At the RPBE on rescaled rev-vdW-DF2 geometries level, S-for-N substitution at one site 2.1 Å below the TiN(100) surface (remark: the same calculation in rev-vdW-DF2 missed its lab check on pure metals) shows a substitution energy (S taken from gaseous H2S minus H2, N returned to gaseous NH3 minus 3/2 H2) of 2.74 eV and a segregation energy relative to the equivalent site 4.3 Å below the surface (negative if this site is favored) of 0.29 eV.